First-principles data

Task: estimate the TASK result for a near-interface Ga vacancy, SiO2 on the polar faces of Al0.25Ga0.75N (5.8 Å into the Al0.25Ga0.75N from interface 1, the metal face, (0001), of Al0.25Ga0.75N against SiO2, site bonded to 4 N) (remark: one site in one model; shallow levels aren't counted; the defect moves or rebonds away from this site).
Answer: equilibrium trap charge state with the Fermi level at Ev of Al0.25Ga0.75N 3 e and stable charge q at the Al0.25Ga0.75N conduction-band edge Fermi level position -3 e